With DFT-HSE06, we obtain for a neutral zinc-on-sulfur antisite defect (next to 3 Cr and 1 Zn) in Cr₄GaS₈Zn (#119) (28-atom cell, from the pure elements) (remark: doubtful: it includes the strain energy of another functional's geometry) a formation energy E_f of 2.78 eV. Calculations on a neutral strontium-site vacancy in MoNiP₂Sr (#119) (25-atom cell, from the pure elements) with DFT-PBEsol yield a formation energy E_f of 2.97 eV. With DFT-PBEsol, we obtain for a neutral strontium-site vacancy in CoNPtSr₂ (#123) (30-atom cell, from the pure elements) a formation energy E_f of 3.73 eV. Calculations on a neutral sulfur-site vacancy in In₂SSe₃Zn (#1) (35-atom cell, from the pure elements) with optB88-vdW (remark: doubtful: it includes the strain energy of another functional's geometry) yield a formation energy E_f of 2.18 eV. With r2SCAN+D3(BJ), we obtain for a neutral boron-site vacancy (site 2 of 2) in B₃Ga₂P₅ (#44) (30-atom cell, from the pure elements) a formation energy E_f of 3.33 eV. Calculations on a neutral C interstitial in Mn3Ir (Pm-3m) (32-atom cell, Mn-rich) with DFT-r2SCAN yield a formation energy E_f of 0.02 eV. With DFT-r2SCAN, we obtain for a neutral magnesium-site vacancy in MgNSc₃ (#221) (35-atom cell, from the pure elements) a formation energy E_f of 2.43 eV. With AM05, we obtain for a neutral copper-site vacancy in theta-Al₂Cu (24-atom cell, Al-rich) (remark: doubtful: it includes the strain energy of another functional's geometry) a formation energy E_f of 0.75 eV. With r2SCAN+rVV10, we obtain for a neutral zinc-on-carbon antisite defect in C₂SV₄Zn (#187) (32-atom cell, from the pure elements) a formation energy E_f of 4.99 eV. Calculations on a neutral In interstitial in ZrPdIn2 (P4/mmm) (32-atom cell, from the pure elements) with DFT-HSE06 (remark: doubtful: it includes the strain energy of another functional's geometry) yield a formation energy E_f of 4.61 eV. Calculations on a neutral silicon-site vacancy (next to 5 Si, 3 Ti and 2 V) in Si₆TiV₂ (#21) (36-atom cell, from the pure elements) with PET-MAD-S 1.6 (machine-learned potential) yield a formation energy E_f of 2.04 eV. With N12, we obtain for a neutral iron-on-nickel antisite defect in Fe₂MnNi (#187) (36-atom cell, from the pure elements) (remark: doubtful: it includes the strain energy of another functional's geometry) a formation energy E_f of 0.21 eV.